Computed values

* cubic yttrium sesquioxide, Ge–H defect pair (Ge_{Y}–H_{i}), most stable geometry for each charge state: DFT-HSE06 (remark: not checked against measurements) change in formation energy at a hydrostatic volume change of -1.5% (charge +2, Fermi level at the valence band top) -98 meV, change in formation energy at a hydrostatic volume change of +1.5% (charge +2, Fermi level at the valence band top) 79 meV, change in formation energy at -2% biaxial strain in the (001) plane in the most favourable orientation (charge +2, Fermi level at the valence band top) -153 meV, change in formation energy at +2% biaxial strain in the (001) plane in the most favourable orientation (charge +2, Fermi level at the valence band top) 117 meV, change in formation energy at -1% strain under uniaxial stress along [110] in the most favourable orientation (charge +2, Fermi level at the valence band top) -39 meV, change in formation energy at +1% strain under uniaxial stress along [110] in the most favourable orientation (charge +2, Fermi level at the valence band top) 2 meV
* C-type scandium sesquioxide, Mg–N defect pair (Mg_{Sc}–N_{O}), most stable geometry for each charge state: DFT-HSE06 (remark: the supercell may bias an open shell's anisotropy; not checked against measurements) change in formation energy at a hydrostatic volume change of -1.5% (charge +1, Fermi level at the valence band top) 23 meV, change in formation energy at a hydrostatic volume change of +1.5% (charge +1, Fermi level at the valence band top) -30 meV, change in formation energy at +2% biaxial strain in the (001) plane in the most favourable orientation (charge +1, Fermi level at the valence band top) -64 meV, change in formation energy at -1% strain under uniaxial stress along [110] in the most favourable orientation (charge +1, Fermi level at the valence band top) -66 meV, change in formation energy at +1% strain under uniaxial stress along [110] in the most favourable orientation (charge +1, Fermi level at the valence band top) -23 meV
* m-hafnium(IV) oxide, Ba–W defect pair (Ba_{Hf}–W_{Hf}), most stable geometry for each charge state: DFT-HSE06 (remark: not checked against measurements) change in formation energy at a hydrostatic volume change of -1.5% (charge 0) 308 meV, change in formation energy at a hydrostatic volume change of +1.5% (charge 0) -337 meV, change in formation energy at -2% biaxial strain in the (001) plane (charge 0) 403 meV, change in formation energy at +2% biaxial strain in the (001) plane (charge 0) -579 meV, change in formation energy at -1% strain under uniaxial stress along [100] (charge 0) 112 meV, change in formation energy at +1% strain under uniaxial stress along [100] (charge 0) -129 meV
* alpha-quartz silicon(IV) oxide [No. 154], Ga–K defect pair (Ga_{Si}–K_{i}), most stable geometry for each charge state: DFT-HSE06 (remark: depends on the cell's size; not checked against measurements) change in formation energy at a hydrostatic volume change of -1.5% (charge 0) 143 meV, change in formation energy at a hydrostatic volume change of +1.5% (charge 0) -131 meV, change in formation energy at -2% biaxial strain in the (001) plane (charge 0) 420 meV, change in formation energy at +2% biaxial strain in the (001) plane (charge 0) -348 meV, change in formation energy at -1% strain under uniaxial stress along [100] in the most favourable orientation (charge 0) 66 meV, change in formation energy at +1% strain under uniaxial stress along [100] in the most favourable orientation (charge 0) -126 meV
* 2H-aluminium nitride, Mg–Mg defect pair (Mg_{Al}–Mg_{Al}), most stable geometry for each charge state: DFT-HSE06 (remark: not checked against measurements) change in formation energy at a hydrostatic volume change of -1.5% (charge -1, Fermi level at the valence band top) 197 meV, change in formation energy at a hydrostatic volume change of +1.5% (charge -1, Fermi level at the valence band top) -199 meV, change in formation energy at -2% biaxial strain in the (001) plane (charge -1, Fermi level at the valence band top) 704 meV, change in formation energy at +2% biaxial strain in the (001) plane (charge -1, Fermi level at the valence band top) -761 meV, change in formation energy at -1% strain under uniaxial stress along [100] in the most favourable orientation (charge -1, Fermi level at the valence band top) 129 meV, change in formation energy at +1% strain under uniaxial stress along [100] in the most favourable orientation (charge -1, Fermi level at the valence band top) -140 meV
* beta-gallium sesquioxide, Mg–Si defect pair (Mg_{Ga}–Si_{Ga}), most stable geometry for each charge state: DFT-HSE06 (remark: not checked against measurements) change in formation energy at a hydrostatic volume change of -1.5% (charge 0) -34 meV, change in formation energy at a hydrostatic volume change of +1.5% (charge 0) 28 meV, change in formation energy at -2% biaxial strain in the (001) plane (charge 0) -30 meV, change in formation energy at +2% biaxial strain in the (001) plane (charge 0) 7 meV, change in formation energy at -1% strain under uniaxial stress along [100] (charge 0) 9 meV, change in formation energy at +1% strain under uniaxial stress along [100] (charge 0) -11 meV
* tetragonal rutile tin(IV) oxide, Sn-site Bi (Bi_{Sn}), most stable geometry for each charge state: DFT-HSE06 (remark: not checked against measurements) change in formation energy at a hydrostatic volume change of -1.5% (charge +1, Fermi level at the valence band top) 55 meV, change in formation energy at a hydrostatic volume change of +1.5% (charge +1, Fermi level at the valence band top) -54 meV, change in formation energy at -2% biaxial strain in the (001) plane (charge +1, Fermi level at the valence band top) 42 meV, change in formation energy at +2% biaxial strain in the (001) plane (charge +1, Fermi level at the valence band top) -60 meV, change in formation energy at -1% strain under uniaxial stress along [100] (charge +1, Fermi level at the valence band top) 2 meV, change in formation energy at +1% strain under uniaxial stress along [100] (charge +1, Fermi level at the valence band top) -8 meV
* alpha-aluminum(III) oxide [No. 167], Mg–Cu defect pair (Mg_{Al}–Cu_{i}), most stable geometry for each charge state: DFT-HSE06 (remark: the supercell may bias an open shell's anisotropy; not checked against measurements) change in formation energy at a hydrostatic volume change of -1.5% (charge +1, Fermi level at the valence band top) 334 meV, change in formation energy at a hydrostatic volume change of +1.5% (charge +1, Fermi level at the valence band top) -326 meV, change in formation energy at -2% biaxial strain in the (001) plane (charge +1, Fermi level at the valence band top) 436 meV, change in formation energy at +2% biaxial strain in the (001) plane (charge +1, Fermi level at the valence band top) -176 meV, change in formation energy at -1% strain under uniaxial stress along [100] in the most favourable orientation (charge +1, Fermi level at the valence band top) 54 meV, change in formation energy at +1% strain under uniaxial stress along [100] in the most favourable orientation (charge +1, Fermi level at the valence band top) -65 meV